With PBEsol+DMFT, we obtain for the point defect Te_Ru in C54 Al2Ru (1 in 8) a long-time d-shell moment in the paramagnet (maximum over sites) of 0.041 μ_B and a maximum instantaneous local moment of a d shell of 1.415 μ_B.
With r²SCAN, we obtain for MnCd7As16 in C2 (far pair) a total spin magnetic moment of the cell of 10 μ_B, a largest on-site spin moment of 4.496 μ_B and an E_int of the pair (< 0 for attraction) of 0.011 eV.
With r²SCAN, we obtain for Ir substituting for Co in Co2Pt7 in Fmmm (1 in 6) a unit-cell edge length a of 3.869 Å, a unit-cell edge length b of 11.65 Å, a unit-cell parameter c of 11.69 Å, an average distance from the dopant site to its 12 nearest neighbors of 2.725 Å and a relative change in volume per atom of 0.820 %.
Calculations on the neutral point defect Vac_Ti in GaNi2Ti in P4/mmm (32-atom cell, from the pure elements) with r²SCAN yield an energy of formation of 2.51 eV.